Simulation summary

Formula, System, Theory, Remark, ¹⁷O quadrupolar coupling constant C_Q [MHz]
amorphous InGaZnO4 of low density (4.75 g/cm³), "O atom (bonded to 1 In, 1 Ga and 1 Zn; 3.18 Å from the defect) at an O vacancy (charge 0; the missing O was bonded to 2 In and 1 Ga; nearest metals Ga at 1.6 Å, In at 1.8 Å, In at 2.4 Å, Ga at 3.4 Å and In at 3.6 Å)", HSE06 on r2SCAN geometries, such values missed their lab check; a learned potential made the glass, 5.19